an antiparallel bilayer of PtSe2 midway between AbC AcB and AbC BaC stacking (sites lettered from the bottom, anions in capitals, in an applied vertical field D/ε0, positive upward, atoms held fixed) was studied in r²SCAN+rVV10 (remark: not checked against measurements), where its energy referenced to the AbC AcB stacking order under an external electric field of -2 V/nm equals 23.95 meV per unit cell, its energy referenced to the AbC AcB stacking order under an external electric field of -1 V/nm equals 24.54 meV per unit cell, its energy referenced to the AbC AcB stacking order under an external electric field of -0.4 V/nm equals 24.87 meV per unit cell, its energy referenced to the AbC AcB stacking order under an external electric field of 0 V/nm equals 25.08 meV per unit cell, its energy referenced to the AbC AcB stacking order under an external electric field of 0.4 V/nm equals 25.29 meV per unit cell and its energy referenced to the AbC AcB stacking order under an external electric field of 1 V/nm equals 25.59 meV per unit cell. the gas-phase reaction HfCl3(OEt) → HfCl3(OH) + C2H4 was studied in transition-state theory on ωB97M-V//PBE0-D3(BJ) (remark: not checked against measurements), where its log10(k∞/s⁻¹) at 200 °C equals -15.2, its log10(k∞/s⁻¹) at 300 °C equals -10.1 and its log10(k∞/s⁻¹) at 400 °C equals -6.5. Within transition-state theory on HSE06-D3(BJ)//r²SCAN+rVV10, the reaction N-Ti(NMe2)3* + NH3 → N-Ti(NH2)(NMe2)2* + HNMe2 (co-reactant's ligand exchange; following N-H* + Ti(NMe2)4 → N-Ti(NMe2)3* + HNMe2; the grafted Ti is bonded to one NH of the surface) on β-Si$_{3}$N$_{4}$(0001) terminated with 6.0 NH$_{2}$ and 6.0 NH groups per nm² (1.50 nm² cell) (remark: r2SCAN+rVV10 missed its lab check on barriers) is found to have a log10 k (s⁻¹) for barrier crossing from the adsorbed state, 300 °C of 7.3 and a log10 k (s⁻¹) for barrier crossing from the adsorbed state, 400 °C of 8.2. gaseous Si(vinyl)Cl3⁺ (doublet, cation of: trichloro(vinyl)silane) was studied in ωB97X-D3(BJ), where its Si–C interatomic distance (central atom to ligand) equals 1.920 Å, its shortest Si–Cl bond length (central atom to ligand) equals 1.989 Å, its longest centre–ligand distance r$_{max}$(Si–Cl) equals 2.014 Å, its narrowest C–Si–Cl angle equals 92 °, its ∠(C–Si–Cl)_max equals 110 ° and its θ$_{min}$(Cl–Si–Cl) equals 113 °. Phosphorus replacing oxygen (P$_{\mathrm{O}}$) in InGaZnO$_{4}$ [P2/m] (Ga and Zn ordered in rows, charge +2, spin 1/2, on the O site with 2 Ga and 2 Zn at a mean 2.03 Å, about C1 symmetry, nucleus: Ga with 4 O at 1.85 to 2.18 Å and 1 P at 2.32 Å, 2.32 Å from the atom with the most spin) was studied in DFT-HSE06 (remark: this charge is never the stable one; the isotropic part lacks core polarization), where its isotropic hf interaction constant a of ⁶⁹Ga equals 19.4 MHz and its anisotropic part (A∥ − a$_{iso}$)/2 of the ⁶⁹Ga hyperfine interaction equals 8.54 MHz. an adlayer of acac on Si-terminated PtSi(011) (axes b < a < c) (1.58 nm² cell, acac: acetylacetonate) was studied in rev-vdW-DF2 (remark: not checked against measurements; the program warned about an electronic state), where its integral formation energy per adsorbate at 2.5 nm⁻² coverage, vs. CH$_{4}$(g), H$_{2}$O(g) and H$_{2}$(g) equals 3.42 eV. Interstitial N in 4H-SiC [P63mc] (4H polytype, neutral, 1 unpaired electron, 1e20 defects/cm³, averaged over directions) was studied in HSE06 (partly with r²SCAN force constants) + T-matrix and Boltzmann transport (remark: the same calculation in r2SCAN missed its lab check; leaves out scattering by the defect's spin or reorientation; from a small supercell, whose images affect the defect strongly), where its lattice thermal conductivity κ$_{L}$ at 300 K for a boundary mean free path of 20 nm equals 26.3 W/m·K, its lattice thermal conductivity κ$_{L}$ at 300 K for a boundary mean free path of 100 nm equals 57.9 W/m·K and its lattice thermal conductivity κ$_{L}$ at 300 K for a boundary mean free path of 1000 nm equals 113 W/m·K. Within RPBE-D3//r²SCAN+rVV10, InMe3 adsorbed on Si(100)-(2×1), with one H on each dimer atom (coverage 0.85 per nm², reacted: split into InCH3 (on Si) and 2 × CH3 (on Si), 2 In-C bonds opened) (remark: not checked against measurements; other products may be lower) is found to have an adsorption energy of the reacted state relative to the gas-phase molecule (negative if exothermic) of -1.38 eV. CH$_{3}$C(CH)(O)C(CH)CH$_{2}$ adsorbed on the Ru(10-11) surface was studied in rev-vdW-DF2 (remark: this method missed its lab check), where its formation energy (gas-phase references: CH$_{4}$, H$_{2}$O, H$_{2}$) equals 4.76 eV. Within TASK on r²SCAN+rVV10 geometries, a (0001) slab of Al$_{0.67}$Sc$_{0.33}$N in the wurtzite structure between the SrO faces of shorted SrMoO$_{3}$(001) electrodes (8 cation planes thick, ordered alloy with zigzag chains of the rarer cation, cubic perovskite SrMoO3 strained to fit the film, abrupt single-domain model) (remark: the same calculation in r2SCAN+rVV10 missed its lab check; an electrode reconstructed; sensitive to spin; carriers spilled into the film in r2SCAN+rVV10, so barriers and fields reflect a pinned band edge, not the interface; includes any change in the interface's bonding) is found to have an electron barrier with polarization pointing away from the electrode minus that with it pointing toward the electrode of 3.19 eV. Within r²SCAN+rVV10, an unsupported 7-cation-layer ZrO$_{2}$ (201) slab cleaved from the antipolar Pbca phase (indexed on a 10.1 × 5.3 × 5.1 Å cell, bare) (remark: not checked against measurements) is found to have a bond length averaged over cation layer 1 as counted from each of the two surfaces of 2.058 Å, a bond length averaged over cation layer 2 as counted from each of the two surfaces of 2.137 Å, a bond length averaged over cation layer 3 as counted from each of the two surfaces of 2.165 Å and a bond length averaged over cation layer 4 as counted from each of the two surfaces of 2.175 Å. Within CCSD(T) with measured sublimation enthalpies and rev-vdW-DF2's formation energy of the solid, the reaction Rh(C2H4)2Cp(g) + AlCl3(g) + 2 H2(g) → RhAl(s) + CpH(g) + 2 C2H4(g) + 3 HCl(g) is found to have a reaction enthalpy ΔH at T = 298 K of 1.20 eV. Ruthenium replacing titanium (Ru$_{\mathrm{Ti}}$) in anatase TiO$_{2}$ [I4$_{1}$/amd] was studied in DFT-r2SCAN (remark: the spin is unsure), where its number of unpaired spins in charge state -2 equals 0.0, its on-site magnetic moment of Ru in the +3 charge state, integrated over the PAW sphere equals 0.67 Bohr magnetons, its on-site magnetic moment of Ru in the +2 charge state, integrated over the PAW sphere equals 1.37 Bohr magnetons, its on-site magnetic moment of Ru in the +1 charge state, integrated over the PAW sphere equals 2.04 Bohr magnetons, its on-site magnetic moment of Ru in the 0 charge state, integrated over the PAW sphere equals 1.54 Bohr magnetons and its on-site magnetic moment of Ru in the -1 charge state, integrated over the PAW sphere equals 0.86 Bohr magnetons. gaseous Sn(nBu)Cl3 (name: butyltrichlorotin) was studied in binary-encounter-Bethe (BEB) theory on Hartree-Fock orbitals with an ωB97M-V threshold (remark: not checked against measurements), where its Maxwellian electron-impact ionization rate coefficient at T$_{e}$ = 2 eV equals 2.9e-16 m³/s, its Maxwellian electron-impact ionization rate coefficient at T$_{e}$ = 3 eV equals 3.1e-15 m³/s, its Maxwellian electron-impact ionization rate coefficient at T$_{e}$ = 5 eV equals 2.5e-14 m³/s and its Maxwellian electron-impact ionization rate coefficient at T$_{e}$ = 10 eV equals 1.4e-13 m³/s. Within r²SCAN on r²SCAN+rVV10 geometries, one HF molecule in non-crystalline SiOCN with 11 atom % H (represented by Si$_{40}$O$_{40}$N$_{18}$C$_{10}$H$_{14}$) (at one cell's bottleneck, in a ring of 7 Si, 2 N and 5 O atoms, centred 1.57 Å from the nearest atom of the undisturbed glass, closest contact H to O 1.43 Å) (remark: not checked against measurements; the glass is a bond-switching model; for the intact gas, which may also react with the glass) is found to have a bottleneck energy of the easiest permeation path through the glass, relative to the permeant in vacuum of 0.98 eV and a migration energy E$_{m}$ (deepest site to the peak of the lowest-barrier path across the glass) of 1.49 eV. one Nb atom on free-standing pristine monolayer 1T-ZrS2 (where it lands) was studied in r²SCAN+rVV10 (remark: this method missed its lab check), where its perpendicular distance from the mid-plane of the sheet equals 2.32 Å. Within r²SCAN+rVV10, zinc replacing cadmium (Zn$_{\mathrm{Cd}}$) in wurtzite CdS [P6$_{3}$mc] is found to have a Q$_{Bader}$(Zn), q = 0 of 0.98 e. The reaction Cd* + 2 F* → Cd vacancy + CdF2(g) at a top Cd atom (originally bonded to 7 F) on CdF2(111) (1.50 nm² cell) was studied in RPBE//r²SCAN+rVV10 (remark: not checked against measurements), where its etch product desorption energy equals 2.42 eV. Within ωB97X-D3(BJ), gaseous ClCN⁻ (doublet, anion of: cyanogen chloride) is found to have a net atomic charge of chlorine in the Hirshfeld scheme of -0.42 e, a net atomic charge of carbon in the Hirshfeld scheme of -0.16 e, a net atomic charge of nitrogen in the Hirshfeld scheme of -0.42 e, a Cl Hirshfeld spin population of 0.53, a C Hirshfeld spin population of 0.45 and a N Hirshfeld spin population of 0.02. The cell's unreacted O-H bonds (5, held in place) around the step O-Hf(C5H5)(NMe2)2* → O-HfH(C5H5)(NMe2)* + MeN=CH2 (earlier: HfCp(NMe2)3 binds at O-H and loses NMe2 as HNMe2) on Q³ α-cristobalite SiO$_{2}$(101) surface (4.9 SiOH nm⁻²) (1.6 nm² cell) was studied in PBEsol Born charges (remark: not checked against measurements; the product may have lower forms; rough, from few k-points), where its total infrared stretching intensity after the reaction step, polarised perpendicular to the surface equals 24 km/mol. OH adsorbed on Si/Ti-terminated Ti$_{5}$Si$_{3}$(0001) (1.44 nm² cell) was studied in RPBE//rev-vdW-DF2 (remark: not checked against measurements; the surface itself rearranges; its magnetic state may differ from rev-vdW-DF2's; the program warned about an electronic state), where its average formation energy per adsorbate at a coverage of 10.4 nm⁻², relative to gas-phase H$_{2}$O and H$_{2}$ equals -0.71 eV and its average formation energy per adsorbate at a coverage of 14.6 nm⁻², relative to gas-phase H$_{2}$O and H$_{2}$ equals -0.52 eV. Within r²SCAN+rVV10//rev-vdW-DF2, the reaction SiH2I2* → SiHI2* + H* on Ni/Si-terminated NiSi(010) (axes b < a < c) (remark: not checked against measurements; a bond is so stretched that an adsorbate may be little more than its pieces) is found to have a reaction energy E$_{rxn}$, non-interacting separate adsorbates of -0.73 eV. Nitrogen at an interstitial site (N$_{\mathrm{i}}$) in Al$_{2}$La [Fd-3m] was studied in RPBE + defect scattering theory (remark: not checked against measurements), where its dρ_0/dc (c → 0) equals 30.4 μΩ cm per at.%. Interstitial H (charge 0; as H on metal; nearest metals Zn at 1.7 Å, Zn at 1.8 Å, Ga at 3.2 Å, Ga at 3.3 Å and Ga at 3.3 Å) in amorphous Ga-Zn-O with Ga:Zn = 1:1 was studied in LAK on r²SCAN geometries (remark: not checked against measurements; a learned potential made the glass; the structure isn't a minimum in HSE06; this form is never the stable one in HSE06), where its root-mean-square width of the entire electron spin resonance spectrum arising from indium, gallium and hydrogen hyperfine interactions equals 12.8 mT, its rms EPR linewidth ΔB$_{rms}$ (whole pattern, In, Ga and H hyperfine structure, top-contributing nucleus left out) equals 1.7 mT and its participation ratio (PR) of the spin density as a fraction of a roughly 160-atom cell equals 0.058. the surface reaction MoF(ads) + H(ads) → Mo(ads) + HF(ads) on Mo(110) was studied in rev-vdW-DF2 (remark: this method puts whole depositions too far uphill), where its reaction energy E$_{rxn}$, non-interacting separate adsorbates equals 1.84 eV. Palladium replacing silicon (Pd$_{\mathrm{Si}}$) in GeSi$_{3}$ [P-4m2] (an ordered alloy, on the 1c site with 4 Si neighbours at a mean 2.36 Å) was studied in DD-RSH-CAM (remark: this method missed its lab check on levels), where its PL band width W(300 K) for hole capture by the -1 state equals 0.21 eV. An Al atom (bonded to 3 Cl, and to 3 O of the surface) of intact adsorbed AlCl3 on clean α-Al$_{2}$O$_{3}$(0001) surface (coverage 0.73 per nm²) was studied in r²SCAN ΔSCF on r²SCAN+rVV10 geometries (remark: its lab check passed, but had no case like this; its calibration, in a metal, may not carry over), where its E$_{B}$(Al 2p3/2) (adsorbate-free surface E$_{vac}$ = 0, calibrated to one experimental line) equals 80.69 eV. Within ωB97M-V//ωB97X-D3(BJ), the gas-phase dissociation ReO3⁻ → ReO2 + O⁻ (remark: not checked against measurements) is found to have a 0 K dissociation energy of 8.51 eV. Within a collision-limit estimate on CCSD(T)//PBE0-D3(BJ), the gas-phase reaction Si(CF3)(NMe2)3 → Si(CF3)(NMe2)2 + NMe2 (remark: not checked against measurements) is found to have an upper-bound log10 k(p→∞) at 200 °C, with k in s⁻¹ of -25.9, an upper-bound log10 k(p→∞) at 300 °C, with k in s⁻¹ of -17.8 and an upper-bound log10 k(p→∞) at 400 °C, with k in s⁻¹ of -12.2. P solute atom at the Σ3 (112) symmetric tilt grain boundary about [1-10] in fcc Cu (one solute atom per 0.63 nm²) was studied in DFT-PBEsol (remark: only its sign in r2SCAN was checked against measurements), where its free-surface minus interface segregation energy per solute atom (Rice-Wang, negative = embrittling), with the most stable site on either fracture surface equals -0.88 eV. a 5-atom Cu cluster on hydroxylated monoclinic HfO2(-111), with 2.3 terminal OH and 2.3 bridging OH per nm² (unreacted with the surface) was studied in r²SCAN+rVV10 (remark: this method missed its lab check; the flat form isn't level), where its energy of the heaped or upright form less the flat-lying form equals 0.31 eV. Within detailed balance with unit sticking on r²SCAN+rVV10//rev-vdW-DF2, Al(N(CH3)2)2Cl on Al-terminated γ-TiAl(110) (remark: the same calculation in rev-vdW-DF2 missed its lab check on binding energies; the slab's lower magnetic state isn't used) is found to have a log10(k$_{des}$/s⁻¹) at 200 °C of -11.7, a log10(k$_{des}$/s⁻¹) at 300 °C of -6.2 and a log10(k$_{des}$/s⁻¹) at 400 °C of -2.4.